DFT results

Task: estimate the HSE06 on r2SCAN+rVV10 geometries result for a (111) superlattice of rock-salt MgO and ZnO (2 and 2 cation planes in turn, stress-free) (remark: not checked against measurements).
Answer: ΔE vs. 0.5 rocksalt MgO + 0.5 wurtzite ZnO 133.1 meV per formula unit